Computed values

TaN (P-6m2), randomly placed Cl atoms on N sites, 5.9 per 100 lattice sites, or 12% of the N sites by PBEsol → root-mean-square displacement of the atoms from their lattice sites 0.09 Å, largest principal strain against the perfect crystal at equal volume (in any cell, uncertain by up to 2 points) 0.4 %
Ir(111), with a quarter layer of O in fcc hollows (2×2), Si atom (in SiH2; bonded to 2 H, and to O and Ir of the surface) of reacted SiH4 (split into SiH2 (on Ir and O) and 2 × H (on Ir)), coverage 0.98 per nm² by PBEsol ΔSCF on r2SCAN+rVV10 geometries (remark: not checked against measurements; other products may be lower) → core-level Si 2p3/2 binding-energy shift (relative to Si bonded to 4 H in gaseous SiH4, after adding the adsorbate-free surface's work function) -1.33 eV
the gas-phase dissociation Mg(NH2)(NEtMe)⁻ → Mg(NEtMe)⁻ + NH2 by ωB97M-V//ωB97X-D3(BJ) (remark: not checked against measurements) → dissociation energy at 0 K 2.64 eV
elementary step SiCl3* + * → SiCl2* + Cl* on Rh(211) by r2SCAN+rVV10//rev-vdW-DF2 (remark: the same calculation in rev-vdW-DF2 missed its lab check; no saddle was found on the path; the slab's lower magnetic state isn't used) → energy of the proposed path's top above the adsorbed reactant 0.15 eV
electron-attachment-induced CO loss from gas-phase RhCl(CO)2 giving RhCl(CO)⁻ by B2GP-PLYP-D3(BJ)//ωB97X-D3(BJ) (remark: not checked against measurements) → thermochemical threshold energy at 0 K -0.97 eV
ZnInGaO4 (indium gallium zinc oxide) (No. 160), O vacancy, RTA at 300 K, ordered model, O site with 3 Ga and 1 Zn neighbors, q = +2, defect density 1e20 cm⁻³, without phonon-carrier scattering by r2SCAN + T-matrix and Boltzmann transport (remark: this method missed its lab check on dopants that give free carriers; the defect's scattering is probably a little low; the change in the bonds probably reaches beyond the atoms calculated; the real, disordered material conducts heat much less well; a lower structure may have been missed; this charge state may not be the stable one) → phonon frequency (below which 50% of the heat is carried) 1.4 THz, phonon mean free path (below which 50% of the heat is carried) 230 nm
gaseous Cr(OH)2, name: dihydroxochromium by ωB97M-V//ωB97X-D3(BJ) → ground-state spin multiplicity 5
HF2⁻-mediated Si–O bond scission in the SiO2 model cluster SiF3-OSiH3 in water, 3 additional explicit water molecules, 1 M etchant, associative mechanism by ωB97M-V/SMD//B3LYP-D4 (remark: this method missed its lab check) → Gibbs energy of the product complex relative to the separated reactants (25 °C) -48.7 kJ/mol